Calculated properties

Mg3ZrPt2 (Pmc2_1, orthorhombic), neutral interstitial C atom (C(i)), 24-atom cell, from the pure elements / r2SCAN-L (remark: doubtful: it includes the strain energy of another functional's geometry) / formation energy E_f: 0.84 eV